Computed values

BaVO$_{3}$Cl (space group Pnma) by DFT-r2SCAN -> EFG V$_{zz}$ (Ba) -2.74 ×10²¹ V/m², (V$_{xx}$ − V$_{yy}$)/V$_{zz}$ at the Ba site 0.59, absolute value of eQV_zz/h at the barium nucleus 15.6 MHz, highest Ba NQR frequency 8.25 MHz, EFG V$_{zz}$ (V) -1.78 ×10²¹ V/m², (V$_{xx}$ − V$_{yy}$)/V$_{zz}$ at the V site 0.96
MnGeOS (space group P4/nmm) by DFT-r2SCAN -> EFG V$_{zz}$ (S) 2.04 ×10²¹ V/m², (V$_{xx}$ − V$_{yy}$)/V$_{zz}$ at the S site 0.00, absolute value of eQV_zz/h at the sulfur nucleus 3.42 MHz, highest S NQR frequency 1.71 MHz
Mg$_{2}$Ag$_{6}$Ga (space group P4$_{2}$/mnm) by DFT-r2SCAN -> theoretical bandgap energy 0.00 eV
HfIrPdGa (space group F-43m) by DFT-r2SCAN -> average QTAIM atomic volume of Hf 12.1 Å³, average QTAIM atomic volume of Ir 21.7 Å³, average QTAIM atomic volume of Pd 17.2 Å³, average QTAIM atomic volume of Ga 12.8 Å³
Sc6Ni5Al (space group Cmmm) by DFT-r2SCAN -> (ρλ)_max (worst transport axis) 11.9 ×10⁻¹⁶ Ω m²
CeCmCl$_{5}$ (space group P2$_{1}$/m) by r2SCAN+U -> minimum Cm–Cl interatomic distance 2.79 Å, NN Ce–Cl separation 2.88 Å
Sr$_{2}$AgAu$_{7}$ (space group P$\bar{4}$m2) by DFT-r2SCAN -> Drude plasma energy ħΩ_p 4.41 eV, Fermi-surface rms average of v$_{F}$ 6.50 ×10⁵ m/s, product of electrical resistivity ρ and carrier mean free path λ 19.1 ×10⁻¹⁶ Ω m², ω$_{p}$,min 4.17 eV, Drude plasma energy (maximum over directions) 4.85 eV, electrical resistivity times electron mean free path (ρ·λ) for transport along the best axis 14.7 ×10⁻¹⁶ Ω m²
RbBCl$_{4}$ (space group P$\bar{4}$2$_{1}$c) by DFT-HSE06 -> theoretical bandgap energy 7.06 eV